First-principles data

Task: estimate the rSCAN result for Hf2Ta2NbC5 [R-3m] (-1% biaxial strain in the (0001) plane).
Answer: calculated band gap 0.00 eV